Computed values

IrPt2Zn4 in Cmmm; DFT-r2SCAN; maximum ρλ over the transport axes 28.4 ×10⁻¹⁶ Ω m²
CuMg$_{30}$MnO$_{32}$ in P4/mmm, #123; r²SCAN+U; average net Bader charge per Cu atom 1.13 e; average net Bader charge per Mg atom 1.74 e; average net Bader charge per Mn atom 1.47 e; average net Bader charge per O atom -1.72 e
Magnéli phase O$_{13}$Ti$_7$; r²SCAN+U; bulk/shear modulus ratio 2.10; longitudinal acoustic velocity 8.71 km s⁻¹; v$_t$ 4.70 km s⁻¹; mean sound velocity v$_m$ 5.24 km s⁻¹; Debye temperature 710 K; minimum lattice contribution to the thermal conductivity 2.1 W/mK
Sr4SbAsBr2 in P2/m; r²SCAN+rVV10; energy spacing of the two uppermost valence bands 0.10 eV
Br$_2$I$_4$Na$_3$Sc in C2, #5; r²SCAN+rVV10; magnitude of C$_Q$(Br) 71.8 MHz; highest pure quadrupole resonance frequency of bromine 38.0 MHz
HfNi$_2$Zr in Amm2, #38; DFT-r2SCAN; density of states at the Fermi energy 0.50 per eV per atom
ClHIU in R3m, #160; r²SCAN+rVV10; V$_{zz}$ at the H nucleus -0.41 ×10²¹ V/m²; H quadrupolar asymmetry parameter η$_Q$ 0.08; magnitude of C$_Q$(H) 0.028 MHz; highest pure quadrupole resonance frequency of hydrogen 0.022 MHz; V$_{zz}$ at the I nucleus 9.32 ×10²¹ V/m²; I quadrupolar asymmetry parameter η$_Q$ 0.01
FeIr$_3$ in Imm2, #44; DFT-r2SCAN; mean Fe Bader volume 9.5 Å³; mean Ir Bader volume 15.3 Å³
CaGaIn in C2/m, #12; DFT-r2SCAN; R(450 nm) 62 %; R(550 nm) 61 %; R(633 nm) 57 %; R(650 nm) 56 %
CaLiPaS$_4$ in Imma, #74; r²SCAN+rVV10 shifted to the HSE06 gap; long-wavelength index of refraction 2.24; ε$_{inf}$ 5.00; refractive index at 589 nm 2.37; long-wavelength refractive-index anisotropy 0.177; refractive-index anisotropy at 589 nm 0.213; Abbe number V$_d$ 11
C$_8$H$_{10}$CuN$_6$S$_2$ in P$\bar{1}$, #2; r²SCAN+rVV10; number of electrons in occupied 1s states per H atom 0.6; barycentre of the filled part of the H 1s band referenced to the valence band edge E$_v$ -6.16 eV; number of electrons in occupied 3p states per S atom 4.3; barycentre of the filled part of the S 3p band referenced to the valence band edge E$_v$ -1.95 eV
Ca$_8$Pt$_2$Rh in Cm, #8; DFT-r2SCAN; d$_{NN}$(Ca–Pt) 2.86 angstrom; d$_{NN}$(Ca–Rh) 2.93 angstrom
Al$_3$CaMg in I$\bar{4}$m2, #119; DFT-r2SCAN; density of states at the Fermi energy 0.23 per eV per atom
BiCaGaO$_5$ in C2/c, #15; DFT-r2SCAN; electron effective mass m* 0.40 m_e
CoFeMnO$_4$ in P4$_1$22, #91; DFT-HSE06; calculated band gap E$_g$ 1.71 eV
SbSe$_3$Tl$_3$ in P2$_1$3, #198; r²SCAN+rVV10; distance to the convex hull 0.0 meV per atom; cohesion energy 2.99 eV per atom; density 7.65 g/cm³; SOC-corrected formation energy -0.365 eV per atom
K2RuONCl5 in Pnma; DFT-r2SCAN; ∂E$_g$/∂p -41.9 meV/GPa; calculated change in band gap per unit volumetric strain 0.62 eV; calculated hydrostatic deformation potential of the lowest direct gap (dE/d ln V) 0.59 eV; bulk modulus B 14.9 GPa
NiRhZn$_6$ in Fmmm, #69; DFT-r2SCAN; imaginary dielectric function ε$_2$ (interband only) at 3 eV 12; imaginary dielectric function ε$_2$ (interband only) at 5 eV 8.9
CsPb2MnCl8 in P-1; DFT-HSE06; magnitude of the largest Mn magnetic moment within atomic spheres 3.73 μ_B
Al$_3$C$_3$Cr$_2$W$_4$ in C2/c, #15; DFT-r2SCAN; free-carrier plasma frequency 2.47 eV; root-mean-square Fermi velocity 2.74 ×10⁵ m/s; product of resistivity and mean free path 24.6 ×10⁻¹⁶ Ω m²; minimum plasma energy ħω_p 1.85 eV; ħω_p (max) 2.82 eV; resistivity–mean free path product along the best axis 20.2 ×10⁻¹⁶ Ω m²
HfLaNi$_{10}$ in Pmmm, #47; DFT-r2SCAN; V$_{zz}$ at the La nucleus 7.57 ×10²¹ V/m²; La quadrupolar asymmetry parameter η$_Q$ 0.40; magnitude of C$_Q$(La) 37.7 MHz; highest pure quadrupole resonance frequency of lanthanum 7.94 MHz; V$_{zz}$ at the Hf nucleus 24.6 ×10²¹ V/m²; Hf quadrupolar asymmetry parameter η$_Q$ 0.17
Ag$_2$Y$_3$Zn$_4$ in C2/m, #12; DFT-r2SCAN; Re(ε) at 633 nm -10; imaginary part of the dielectric function at 633 nm 9.4
Ca$_2$In$_5$Sn$_5$ in P$\bar{1}$, #2; DFT-r2SCAN; average net Bader charge per Ca atom 1.37 e; average net Bader charge per In atom -0.13 e; average net Bader charge per Sn atom -0.42 e
6R-Se$_2$Ta; r²SCAN+rVV10; volume magnetization μ$_{0M}$ 0.062 T; spin polarization of the density of states at the Fermi level -26 %